DFT results

r²SCAN, of the electrons alone, at long wavelengths predicts that KNbMoO₆ [Cc] has a n of 2.050 and an optical birefringence of 0.121.

As measured, Mg2SiO4 (forsterite) has a refractive index of 1.67 (at 589 nm, single value for birefringent crystal). As measured, Mg2SiO4 (forsterite, Pnma) has a size of the birefringence of 0.035 (at 589 nm). r²SCAN, of the electrons alone, at long wavelengths gives Mg2SiO4 [P-3m1] a n of 1.646 and an optical birefringence of 0.025.

r²SCAN, of the electrons alone, at long wavelengths gives K2Hf(BO3)2 [R-3m] a n of 1.721 and an optical birefringence of 0.150.

Experimentally, GeO2 (P3121) has a refractive index of 1.735 (quartz) and a size of the birefringence of 0.04 (hexagonal). r²SCAN, of the electrons alone, at long wavelengths gives alpha-quartz GeO₂ a n of 1.717 and an optical birefringence of 0.028.

r²SCAN, of the electrons alone, at long wavelengths gives Na₂TiO₃ [C2/c] a n of 1.749 and an optical birefringence of 0.259.

r²SCAN, of the electrons alone, at long wavelengths predicts that CsY(SeO₃)₂ [Pa3̄] has a n of 1.788 and an optical birefringence of 0.000.

In the lab, ZrO2 (Fm-3m) shows a refractive index of 2.18 (cubic, single crystal, at 589 nm, synthetic gem cubic zirconia). In the lab, ZrO2 (baddeleyite, P21/c) shows a size of the birefringence of 0.07 (single crystal, at 589 nm). r²SCAN, of the electrons alone, at long wavelengths gives cubic ZrO₂ a n of 2.306 and an optical birefringence of 0.000.

r²SCAN, of the electrons alone, at long wavelengths predicts that KNa₃Mg₄(BO₃)₄ [R3] has a n of 1.535 and an optical birefringence of 0.000.